Calculated properties

CuPt-type Ga2AsSb, Ge_As center, 1 in 7
functional: DFT (PBE)
electronic density of states near the Fermi level (within about 0.4 eV): 0.131 states/eV per atom

TaTiNb2O8 (Pmmm)
functional: LAK
electronic density of states near the Fermi level (within about 0.4 eV): 0.416 states/eV per atom
spin polarisation near the Fermi level: 45.22 %
maximum local spin moment: 0.659 Bohr magnetons

SnPtTe4 (P2/m), neutral Pt_i center, 24-atom cell
functional: DFT (PBEsol)
electronic density of states near the Fermi level (within about 0.4 eV): 0.417 states/eV per atom

TaTi3Si3Ge (Pmm2)
functional: DFT-LDA
electronic density of states near the Fermi level (within about 0.4 eV): 0.591 states/eV per atom

CoIrNi2Si8 (C2/m)
functional: DFT (PBE)
electronic density of states near the Fermi level (within about 0.4 eV): 0.205 states/eV per atom

HfZrN2 (C2/m), O_N center (next to 2 Hf and 4 Zr), 25% O
functional: MS2
electronic density of states near the Fermi level (within about 0.4 eV): 0.338 states/eV per atom

RuPtCu2Al8 (C222)
functional: DFT (PBEsol)
electronic density of states near the Fermi level (within about 0.4 eV): 0.424 states/eV per atom

hexagonal close-packed Rh
functional: DFT-LDA
electronic density of states near the Fermi level (within about 0.4 eV): 1.703 states/eV per atom

MgAg (R-3m), Zn_Mg center, 25% Zn
functional: DFT (PBE)
electronic density of states near the Fermi level (within about 0.4 eV): 0.316 states/eV per atom

TaMo3S6Se2 (Pm)
functional: GFN1-xTB (tight binding)
electronic density of states near the Fermi level (within about 0.4 eV): 0.302 states/eV per atom

Ni2CuSn (Amm2)
functional: DFT-LDA
electronic density of states near the Fermi level (within about 0.4 eV): 0.624 states/eV per atom

Rh3CuPd2 (P-62m)
functional: DFT (PBE)
electronic density of states near the Fermi level (within about 0.4 eV): 1.641 states/eV per atom
spin polarisation near the Fermi level: -10.44 %
maximum local spin moment: 0.475 Bohr magnetons
RhCu–RhPd mixing energy (P-6m2 endmembers as reference): -6.881 meV per atom

TiSi (Cmmm)
functional: DFT (r2SCAN)
electronic density of states near the Fermi level (within about 0.4 eV): 0.549 states/eV per atom

TaMoN2 (P6_3/mmc)
functional: DFT (PBEsol)
remark: doubtful: the cell's symmetry or starting geometry may have kept it from a lower structure
electronic density of states near the Fermi level (within about 0.4 eV): 0.274 states/eV per atom

KAu4Sn2 (I4/mcm), neutral K interstitial, 28-atom cell
functional: r2SCAN+rVV10
electronic density of states near the Fermi level (within about 0.4 eV): 0.317 states/eV per atom

HfNbCN (R3m), O_N center, 14.3% O
functional: DFT-LDA
electronic density of states near the Fermi level (within about 0.4 eV): 0.318 states/eV per atom

Ag11CuSn4 (Fmm2), neutral Ag vacancy (site 4 of 5), 32-atom cell
functional: DFT (PBE)
electronic density of states near the Fermi level (within about 0.4 eV): 0.295 states/eV per atom

Zr2VN3 (P-3m1)
functional: DFT (PBEsol)
electronic density of states near the Fermi level (within about 0.4 eV): 0.542 states/eV per atom
spin polarisation near the Fermi level: 9.94 %
maximum local spin moment: 0.351 Bohr magnetons

TiHf2C2N (I4mm)
functional: SCAN
electronic density of states near the Fermi level (within about 0.4 eV): 0.223 states/eV per atom

Sr4NbSnTi2O12 (I4/mmm)
functional: RPBE
remark: doubtful
electronic density of states near the Fermi level (within about 0.4 eV): 0.183 states/eV per atom

Ni2TlS2 (I4/mmm), neutral Ni_S center, 25-atom cell
functional: DFT (PBEsol)
electronic density of states near the Fermi level (within about 0.4 eV): 0.895 states/eV per atom

Hg2STe (R3m), Sb_Te center, 1 in 7
functional: DFT (PBEsol)
electronic density of states near the Fermi level (within about 0.4 eV): 0.159 states/eV per atom

Pt4S2Se5Te (Cm)
functional: r2SCAN+rVV10
electronic density of states near the Fermi level (within about 0.4 eV): 0.152 states/eV per atom

Ga3PAsSb (P3m1), neutral V_As center, 24-atom cell
functional: DFT (PBEsol)
electronic density of states near the Fermi level (within about 0.4 eV): 0.220 states/eV per atom

Li3Zn (Fm-3m), Sn substituting for Zn, 1 in 8
functional: rSCAN
electronic density of states near the Fermi level (within about 0.4 eV): 0.379 states/eV per atom

L12 MnNi3 (Pm-3m), neutral C_i center, 32-atom cell
functional: DFT (PBE)
remark: doubtful
electronic density of states near the Fermi level (within about 0.4 eV): 0.872 states/eV per atom
spin polarisation near the Fermi level: 7.70 %

MgCu4Sn (F-43m), neutral N_i center, 24-atom cell
functional: PBE+D3(BJ)
electronic density of states near the Fermi level (within about 0.4 eV): 0.240 states/eV per atom

Hf3C2N (I4/mmm), neutral V_Hf center (next to 5 C and 1 N), 30-atom cell
functional: DFT (r2SCAN)
electronic density of states near the Fermi level (within about 0.4 eV): 0.213 states/eV per atom

MnFeCo2Ni4 (Pmm2)
functional: DFT (r2SCAN)
electronic density of states near the Fermi level (within about 0.4 eV): 0.653 states/eV per atom
spin polarisation near the Fermi level: -50.15 %
maximum local spin moment: 3.418 Bohr magnetons

Na6ZnSn2 (C2/m), Sb substituting for Sn, 12.5% Sb
functional: DFT (r2SCAN)
electronic density of states near the Fermi level (within about 0.4 eV): 0.137 states/eV per atom

Mg5AlZn2 (Amm2)
functional: DFT (PBEsol)
electronic density of states near the Fermi level (within about 0.4 eV): 0.366 states/eV per atom

CoAs (Pnma), (010) surface, 7.0 Å film
functional: DFT (PBE)
electronic density of states near the Fermi level (within about 0.4 eV): 0.874 states/eV per atom
spin polarisation near the Fermi level: -12.25 %
maximum local spin moment: 0.291 Bohr magnetons